an isolated pair of neutral Al and V atoms, lowest electronic state found, classical scattering by the repulsive part of the potential, by centre-of-mass energy | scalar-relativistic PBE0 (remark: not checked against measurements) | σm at 100 eV: 3.09 Å² | σm at 300 eV: 1.74 Å² | σm at 1000 eV: 0.772 Å² | σm at 3000 eV: 0.347 Å²
isolated system of one neutral chromium atom and one neutral thallium atom, lowest-lying state found, classical elastic scattering, repulsive part of the interaction, vs. relative kinetic energy | scalar-relativistic ωB97M-V (remark: not checked against measurements) | σm at 100 eV: 4.84 Å² | σm at 300 eV: 2.95 Å² | σm at 1000 eV: 1.63 Å² | σm at 3000 eV: 0.886 Å²
isolated system of one neutral nickel atom and one neutral rhenium atom, lowest-lying state found, classical elastic scattering, repulsive part of the interaction, vs. relative kinetic energy | scalar-relativistic LDA (remark: not checked against measurements) | σm at 100 eV: 3.99 Å² | σm at 300 eV: 2.66 Å² | σm at 1000 eV: 1.57 Å² | σm at 3000 eV: 0.886 Å²
isolated system of one neutral krypton atom and one neutral platinum atom, lowest-lying state found, classical elastic scattering, repulsive part of the interaction, vs. relative kinetic energy | scalar-relativistic r²SCAN (remark: not checked against measurements) | σm at 100 eV: 4.96 Å² | σm at 300 eV: 3.26 Å² | σm at 1000 eV: 1.88 Å² | σm at 3000 eV: 1.03 Å²
isolated system of one neutral helium atom and one neutral copper atom, lowest-lying state found, classical elastic scattering, repulsive part of the interaction, vs. relative kinetic energy | scalar-relativistic Hartree-Fock (remark: not checked against measurements) | σm at 100 eV: 1.15 Å² | σm at 300 eV: 0.555 Å² | σm at 1000 eV: 0.224 Å² | σm at 3000 eV: 0.0810 Å²
isolated system of one neutral neon atom and one neutral lutetium atom, lowest-lying state found, classical elastic scattering, repulsive part of the interaction, vs. relative kinetic energy | scalar-relativistic ωB97M-V (remark: not checked against measurements) | σm at 100 eV: 3.26 Å² | σm at 300 eV: 1.92 Å² | σm at 1000 eV: 1.01 Å² | σm at 3000 eV: 0.500 Å²
isolated system of one neutral lithium atom and one neutral chlorine atom, lowest-lying state found, classical elastic scattering, repulsive part of the interaction, vs. relative kinetic energy | scalar-relativistic CCSD(T) (remark: not checked against measurements; less sure, as one determinant describes the pair poorly) | σm at 3000 eV: 0.0815 Å²
isolated system of one neutral cadmium atom and one neutral iridium atom, lowest-lying state found, classical elastic scattering, repulsive part of the interaction, vs. relative kinetic energy | scalar-relativistic Hartree-Fock (remark: not checked against measurements) | σm at 100 eV: 5.60 Å² | σm at 300 eV: 3.60 Å² | σm at 1000 eV: 2.08 Å² | σm at 3000 eV: 1.18 Å²
an isolated pair of neutral O and Cs atoms, lowest electronic state found, classical scattering by the repulsive part of the potential, by centre-of-mass energy | scalar-relativistic r²SCAN (remark: not checked against measurements) | σm at 100 eV: 3.17 Å² | σm at 300 eV: 1.93 Å² | σm at 1000 eV: 0.934 Å² | σm at 3000 eV: 0.428 Å²
isolated system of one neutral phosphorus atom and one neutral titanium atom, lowest-lying state found, classical elastic scattering, repulsive part of the interaction, vs. relative kinetic energy | scalar-relativistic LDA (remark: not checked against measurements) | σm at 100 eV: 3.10 Å² | σm at 300 eV: 1.86 Å² | σm at 1000 eV: 0.843 Å² | σm at 3000 eV: 0.374 Å²
isolated system of one neutral oxygen atom and one neutral zinc atom, lowest-lying state found, classical elastic scattering, repulsive part of the interaction, vs. relative kinetic energy | scalar-relativistic CCSD(T) (remark: not checked against measurements) | σm at 100 eV: 2.24 Å² | σm at 300 eV: 1.27 Å² | σm at 1000 eV: 0.618 Å² | σm at 3000 eV: 0.279 Å²
isolated system of one neutral xenon atom and one neutral hafnium atom, lowest-lying state found, classical elastic scattering, repulsive part of the interaction, vs. relative kinetic energy | scalar-relativistic LDA (remark: not checked against measurements) | σm at 100 eV: 5.93 Å² | σm at 300 eV: 3.72 Å² | σm at 1000 eV: 2.10 Å² | σm at 3000 eV: 1.18 Å²
isolated system of one neutral carbon atom and one neutral arsenic atom, lowest-lying state found, classical elastic scattering, repulsive part of the interaction, vs. relative kinetic energy | scalar-relativistic MP2 (remark: not checked against measurements) | σm at 100 eV: 2.27 Å² | σm at 300 eV: 1.24 Å² | σm at 1000 eV: 0.575 Å² | σm at 3000 eV: 0.242 Å²
pair of neutral Sr atoms in vacuum, lowest-lying state found, classical elastic scattering, repulsive part of the interaction, vs. relative kinetic energy | scalar-relativistic MP2 (remark: not checked against measurements) | σm at 100 eV: 5.34 Å² | σm at 300 eV: 3.15 Å² | σm at 1000 eV: 1.60 Å²
isolated system of one neutral hydrogen atom and one neutral krypton atom, lowest-lying state found, classical elastic scattering, repulsive part of the interaction, vs. relative kinetic energy | scalar-relativistic LDA (remark: not checked against measurements) | σm at 100 eV: 1.01 Å² | σm at 300 eV: 0.432 Å² | σm at 1000 eV: 0.146 Å² | σm at 3000 eV: 0.0465 Å²
isolated system of one neutral sodium atom and one neutral hafnium atom, lowest-lying state found, classical elastic scattering, repulsive part of the interaction, vs. relative kinetic energy | scalar-relativistic CCSD(T) (remark: not checked against measurements; less sure, as one determinant describes the pair poorly) | σm at 100 eV: 3.59 Å² | σm at 300 eV: 2.06 Å² | σm at 1000 eV: 1.07 Å² | σm at 3000 eV: 0.535 Å²
isolated system of one neutral molybdenum atom and one neutral mercury atom, lowest-lying state found, classical elastic scattering, repulsive part of the interaction, vs. relative kinetic energy | scalar-relativistic ωB97M-V (remark: not checked against measurements) | σm at 100 eV: 5.48 Å² | σm at 300 eV: 3.51 Å² | σm at 1000 eV: 2.05 Å² | σm at 3000 eV: 1.15 Å²
isolated system of one neutral chlorine atom and one neutral gallium atom, lowest-lying state found, classical elastic scattering, repulsive part of the interaction, vs. relative kinetic energy | scalar-relativistic r²SCAN (remark: not checked against measurements) | σm at 100 eV: 3.34 Å² | σm at 300 eV: 1.94 Å² | σm at 1000 eV: 1.01 Å² | σm at 3000 eV: 0.482 Å²
isolated system of one neutral phosphorus atom and one neutral xenon atom, lowest-lying state found, classical elastic scattering, repulsive part of the interaction, vs. relative kinetic energy | scalar-relativistic ωB97M-V (remark: not checked against measurements) | σm at 100 eV: 4.72 Å² | σm at 300 eV: 2.71 Å² | σm at 1000 eV: 1.34 Å² | σm at 3000 eV: 0.632 Å²
isolated system of one neutral strontium atom and one neutral palladium atom, lowest-lying state found, classical elastic scattering, repulsive part of the interaction, vs. relative kinetic energy | scalar-relativistic CCSD(T) (remark: not checked against measurements; less sure, as one determinant describes the pair poorly) | σm at 1000 eV: 1.75 Å² | σm at 3000 eV: 0.914 Å²
isolated system of one neutral palladium atom and one neutral antimony atom, lowest-lying state found, classical elastic scattering, repulsive part of the interaction, vs. relative kinetic energy | scalar-relativistic LDA (remark: not checked against measurements) | σm at 100 eV: 5.27 Å² | σm at 300 eV: 3.48 Å² | σm at 1000 eV: 1.95 Å² | σm at 3000 eV: 1.07 Å²
isolated system of one neutral beryllium atom and one neutral bismuth atom, lowest-lying state found, classical elastic scattering, repulsive part of the interaction, vs. relative kinetic energy | scalar-relativistic LDA (remark: not checked against measurements) | σm at 100 eV: 2.76 Å² | σm at 300 eV: 1.54 Å² | σm at 1000 eV: 0.710 Å² | σm at 3000 eV: 0.309 Å²
isolated system of one neutral manganese atom and one neutral tantalum atom, lowest-lying state found, classical elastic scattering, repulsive part of the interaction, vs. relative kinetic energy | scalar-relativistic PBE0 (remark: not checked against measurements) | σm at 100 eV: 3.77 Å² | σm at 300 eV: 2.54 Å² | σm at 1000 eV: 1.50 Å² | σm at 3000 eV: 0.831 Å²
isolated system of one neutral rubidium atom and one neutral lutetium atom, lowest-lying state found, classical elastic scattering, repulsive part of the interaction, vs. relative kinetic energy | scalar-relativistic Hartree-Fock (remark: not checked against measurements) | σm at 100 eV: 5.34 Å² | σm at 300 eV: 3.24 Å² | σm at 1000 eV: 1.78 Å² | σm at 3000 eV: 0.989 Å²